First-principles data

We ran DFT-PBEsol on anatase-type TiO2 containing 1 interstitial Li and 1 Ti-site Al for every 16 formula units (lowest arrangement found, stress-free, space group C2, the ideal anatase cell's axes a ≤ b) (remark: not checked against measurements) and found that its length of lattice vector a is 3.780 Å, its b-axis length is 3.780 Å, its c is 9.483 Å, its cell volume divided by the number of formula units is 33.86 Å^3 and its greatest deviation of any interaxial angle from 90° is 0.1 deg.
When rutile TiO2 ((101) film clamped to the lattice of WO2, space group P1, the ideal rutile cell's axes) is calculated with DFT-PBEsol (remark: not checked against measurements), the length of lattice vector a is 4.674 Å, the b-axis length is 4.890 Å, the c is 2.907 Å, the cell volume divided by the number of formula units is 33.19 Å^3 and the greatest deviation of any interaxial angle from 90° is 2.7 deg.
We ran DFT (LDA) on polar orthorhombic (Pca21) ZrO2 with Ce on 6.25% of the cation sites ((001) film at -1% biaxial strain, one quasi-random Zr30Ce2O64 cell) (remark: not checked against measurements) and found that its unit-cell dimension a is 5.177 Å, its b-axis lattice constant is 4.993 Å and its lattice parameter c is 5.097 Å.
When wz-GaN:Zn,Mo with 25% Zn and 8.33% Mo as percentages of all cation sites (stress-free, one quasi-random Ga32Zn12Mo4N48 cell) is calculated with DFT-r2SCAN (remark: not checked against measurements), the unit-cell dimension a is 3.227 Å and the lattice parameter c is 5.230 Å.
When wurtzite AlN with B on 8.33% of the cation sites ((0001) film at -1% biaxial strain, one quasi-random Al44B4N48 cell) is calculated with DFT-PBEsol (remark: not checked against measurements), the unit-cell dimension a is 3.039 Å and the lattice parameter c is 4.943 Å.
When layered hexagonal (held flat) Al0.67Sc0.33N with Ga on 16.7% of the cation sites (clamped to the wurtzite phase's (0001) plane at +2% biaxial strain, one quasi-random Al24Sc16Ga8N48 cell) is calculated with DFT-PBEsol (remark: not checked against measurements), the unit-cell dimension a is 3.339 Å and the lattice parameter c is 4.457 Å.
We ran r2SCAN+rVV10 on GaN:Mg,Nb (33.3 and 16.7 cat%, respectively), layered hexagonal structure with the layers fixed flat (stress-free, one quasi-random Ga24Mg16Nb8N48 cell) (remark: not checked against measurements) and found that its unit-cell dimension a is 3.465 Å and its lattice parameter c is 4.443 Å.
We ran DFT-PBEsol on zinc blende GaN with Zn on 16.7% of the cation sites and Ta on 8.33% of the cation sites (stress-free, one quasi-random Ga36Zn8Ta4N48 cell) (remark: not checked against measurements) and found that its unit-cell dimension a is 4.543 Å.
We ran DFT (LDA) on polar orthorhombic (Pca21) ZrO2 with Be on 3.12% of the cation sites and compensating vacancies on 1.56% of the O sites ((001) film at +2% biaxial strain, one quasi-random Zr31BeO63 cell) (remark: not checked against measurements) and found that its unit-cell dimension a is 5.312 Å, its b-axis lattice constant is 5.135 Å and its lattice parameter c is 4.960 Å.
When a rutile cell of 8 TiO2 formula units with 2 Ti replaced with Mg and 2 O atoms removed (lowest arrangement found, stress-free, space group P1, the ideal rutile cell's axes a ≤ b) is calculated with r2SCAN+rVV10 (remark: not checked against measurements; the rutile cell is probably only metastable), the length of lattice vector a is 4.557 Å, the b-axis length is 4.638 Å, the c is 3.044 Å, the cell volume divided by the number of formula units is 32.15 Å^3 and the greatest deviation of any interaxial angle from 90° is 1.4 deg.
We ran DFT-r2SCAN on rock salt Al0.83Sc0.17N with Lu on 4.17% of the cation sites (stress-free, one quasi-random Al38Sc8Lu2N48 cell) (remark: not checked against measurements) and found that its unit-cell dimension a is 4.171 Å.
We ran DFT (LDA) on Y-doped polar orthorhombic ZrO2 (Pca2₁) with Y on 6.25% of cation sites and charge-compensating vacancies on 1.56% of O sites ((001) film at +2% biaxial strain, one quasi-random Zr30Y2O63 cell) (remark: not checked against measurements) and found that its unit-cell dimension a is 5.325 Å, its b-axis lattice constant is 5.132 Å and its lattice parameter c is 4.992 Å.